According to DFT-LDA, Ag2 In2 S1 Se1 Te2 in P1, No. 1 has an energy of mixing ΔE_mix (reference states: AgInSTe and AgInSeTe, both in space group Cc) of 0.275 meV per atom and a maximum zone-centre vibrational frequency of the computational cell of 293.8 cm-1.